Calculated properties

cubic Y₂O₃, Si(Y), charge -1, C1 symmetry, local vibrational mode: the highest of 3
functional: PBEsol at r2SCAN's lattice
remark: its lab check passed, but had no case like this
harmonic wavenumber: 723 cm^-1

aqueous [AsCl(OH)₂] complex, trigonal pyramid, spin singlet
functional: B3LYP-D4/C-PCM with no outer waters
length of the As–Cl bond: 2.306 angstrom
d(As–OH): 1.795 angstrom